Simulation summary

| compound | space group | functional | average Co-site bond length (5 nearest neighbors) [Å] |
|---|---|---|---|
| Co4B3 | C2/c | DFT-LDA | 2.061 |